DFT results

Compound & System & Functional & Remark & Harmonic frequency [cm^-1] \\
\hline
low-cristobalite SiO$_{2}$(101) (single-silanol coverage: 4.9 nm⁻²) & gain peak (mostly the O-H stretch of OH bonded to Si) in the infrared difference spectrum (after less before, reacting groups only, field normal to the surface, 20 cm-1 line width) of the step O-HfCl3* + H2O2 → O-HfCl2(OOH)* + HCl (earlier: HfCl4 binds at O-H and loses Cl as HCl), cell covering 1.6 square nanometres & r²SCAN+rVV10 & such values missed their lab check in r2SCAN+rVV10; the product may have lower forms & 3806 \\